Computed values

LDA gives Np2OS (P4/mmm, No. 123) (remark: doubtful: it includes the strain energy of another functional's geometry) an energy of mixing from NpS and NpO in the Fm-3m structure of 230.1 meV/atom.